TaMoReSe6, two-dimensional crystal / DFT-HSE06 / unit-cell edge length a 3.310 Å / b 17.15 Å / thickness between the outermost atoms 3.359 Å
Zr2InSn in P4/mmm, Cd substituting for In, 1 in 8 / DFT-r2SCAN / energy of substitution 0.28 eV